Simulation summary

Crystal  Space group  System  Method  Remark  Surface formation energy [J/m2]
InNi₃  #139  (100)-oriented surface, 5.7-Å-thick slab  PBEsol  -  1.9
Ca2Ge3O8  C2/m  (110) surface, 10.3 Å film  r2SCAN+D3(BJ)-ATM  -  1.1
In2AlPAs2  I-4m2  (100) surface, 8.3 Å film  LDA  doubtful: it includes the strain energy of another functional's geometry  0.8
CGaV₂  #194  (101̄0)-oriented surface, 10.0-Å-thick slab  r2SCAN+SOC  doubtful: it includes the strain energy of another functional's geometry  3.1
CrMo₃Nb₄  #123  (110)-oriented surface, 9.0-Å-thick slab  PBEsol  -  2.8
BaAg2Zn2  I4/mmm  (100) surface, 9.4 Å film  WC  -  0.9
KBaSb  F-43m  (110) surface, 11.5 Å film  r2SCAN  -  0.4
Ba₃Ca₂Sr  #123  (110)-oriented surface, 9.9-Å-thick slab  PBEsol  -  0.4
Al₅Ni₄Rh  #123  (101)-oriented surface, 8.5-Å-thick slab  r2SCAN  -  2.4
RhNiP  P4/nmm  (100) surface, 5.2 Å film  PBEsol  -  2.0
Ba₈Ca  #139  (101)-oriented surface, 11.2-Å-thick slab  r2SCAN  -  0.4
LaYS3  P21/m  (110) surface, 10.6 Å film  PBEsol  -  0.8
Cu₂GaY₂  #15  (010)-oriented surface, 10.8-Å-thick slab  r2SCAN  -  1.4
Sc₃SiTe₂  #12  (010)-oriented surface, 6.0-Å-thick slab  r2SCAN  -  1.5
Ca₃Ga₄Ni₂  #12  (010)-oriented surface, 4.3-Å-thick slab  LDA  doubtful: it includes the strain energy of another functional's geometry  1.1
IrRhGe4  I41/amd  (010) surface, 8.3 Å film  r2SCAN  -  1.1